Compound	Space group	System	Functional	Remark	Result
WV2C2	R-3m	-	optB86b-vdW	-	density of states N(E) averaged over approximately E_F ± 0.2 eV 0.732 states/eV per atom
Ti3Ga	Pm-3n	-	DFT-LDA	-	density of states N(E) averaged over approximately E_F ± 0.2 eV 1.197 states/eV per atom
In2S	#166	-	BLYP	doubtful: it relaxed to a cell whose proportions differ from the given one's by over 8%	density of states N(E) averaged over approximately E_F ± 0.2 eV 0.048 states/eV per atom
CaMgSi2Al	#119	-	r2SCAN+D3(BJ)	-	density of states N(E) averaged over approximately E_F ± 0.2 eV 0.362 states/eV per atom
HfNbBN	#160	at the lattice parameters of HfNbCN	HSE06 hybrid DFT	-	density of states N(E) averaged over approximately E_F ± 0.2 eV 0.286 states/eV per atom; mean Fermi velocity ⟨v_F⟩ 7.043 10⁵ m/s
BaAg2Si2	#139	+2% equibiaxial strain in (110)	LDA (VWN)	-	density of states N(E) averaged over approximately E_F ± 0.2 eV 0.366 states/eV per atom
LaCeIr2Ga6	#38	-	r2SCAN meta-GGA	-	density of states N(E) averaged over approximately E_F ± 0.2 eV 0.884 states/eV per atom
NbTi2AlB	P4/mmm	-	r2SCAN meta-GGA	-	density of states N(E) averaged over approximately E_F ± 0.2 eV 0.560 states/eV per atom
Cu2PS4	#121	+1.2% equibiaxial strain in (001)	r2SCAN meta-GGA	-	density of states N(E) averaged over approximately E_F ± 0.2 eV 0.893 states/eV per atom; total energy per atom referenced to zero strain 0.057 meV per atom; avg. in-plane stress (+ = tension) 0.136 GPa
TiPdGe	#189	under uniaxial strain of +0.5% in the [11-20] direction	HSE06 hybrid DFT	-	density of states N(E) averaged over approximately E_F ± 0.2 eV 0.212 states/eV per atom; total energy per atom referenced to zero strain 0.194 meV per atom; uniaxial stress (tension positive) 0.826 GPa
NiAu8	#139	-	r2SCAN meta-GGA	-	density of states N(E) averaged over approximately E_F ± 0.2 eV 0.360 states/eV per atom
Mg2Au3Zn3	#38	at the lattice parameters of Mg2Ir3Zn3	vdW-DF2	doubtful: this method may have relaxed the cell to another structure than the given one	density of states N(E) averaged over approximately E_F ± 0.2 eV 0.281 states/eV per atom
ε-TiO	-	-	MGGAC	-	density of states N(E) averaged over approximately E_F ± 0.2 eV 0.085 states/eV per atom
NaLiHgF6	P312	-	AM05	-	density of states N(E) averaged over approximately E_F ± 0.2 eV 1.111 states/eV per atom
HfTaB4	P6/mmm	-	TM	-	density of states N(E) averaged over approximately E_F ± 0.2 eV 0.212 states/eV per atom
Cs2Fe4Se3S	#38	-	r2SCAN meta-GGA	-	density of states N(E) averaged over approximately E_F ± 0.2 eV 0.393 states/eV per atom; modulus of rigidity (Hill average) 41.47 GPa; VRH-averaged elastic modulus E 101.1 GPa; Voigt-Reuss-Hill Poisson ratio ν_VRH 0.219; longitudinal wave speed c_L in a polycrystal 4.365 km/s; speed of sound (shear waves, polycrystal) 2.620 km/s